gas-phase protonolysis TS for RuOF4 + HBr → RuOBrF3 + HF, singlet path by ωB97X-D3(BJ) -> Ru-F distance (breaking bond) 1.97 Å, Ru-F Mayer bond order (breaking bond) 0.59, H-Br distance (breaking bond) 1.51 Å, H-Br Mayer bond order (breaking bond) 0.74, Ru-Br distance (forming bond) 2.66 Å, Ru-Br Mayer bond order (forming bond) 0.61
cubic nickel monoaluminide in No. 221, Si–O complex, with Si substituting for Al and O sitting off-center in the Ni vacancy,, structure type: CsCl, supercell size: 108 sites by r2SCAN -> Si-O distance (in the most stable configuration found) 3.79 Å
hydroxylated α-cristobalite SiO$_2$(101) (single silanols, 4.9 OH/nm²), band of the Si-O stretch of O bonded to Hf and Si (mixed with the antisymmetric Hf-O stretch of O bonded to Hf and Si; the lower in wavenumber of 2 such; one mode per cell) at the reacting site after the step Hf-O-H* + SiMe3(NMe2) → Hf-O-SiMe3* + HNMe2 (earlier: HfCl4 binds at O-H and loses Cl as HCl, then H2O replaces the grafted group's Cl with OH, releasing HCl (three times)), simulation cell of 1.6 nm² by rev-vdW-DF2 (remark: such values missed their lab check in r2SCAN+rVV10; another conformer than in r2SCAN+rVV10; the product may have lower forms) -> harmonic wavenumber 902 cm-1
wurtzite GaN in P63mc, Ca on Ga's site next to Li on Ga's site, charge -2, spin 1/2, about Cs symmetry, nucleus: Ca with 5 N at 2.19 to 2.93 Å, part of the defect, 2.19 Å from the atom with the most spin by DD-PBE0 on HSE06 geometries (remark: the isotropic part lacks core polarization) -> isotropic ⁴³Ca hyperfine coupling a -21.8 MHz, axial ⁴³Ca hyperfine coupling b (A∥ = a + 2b) -6.81 MHz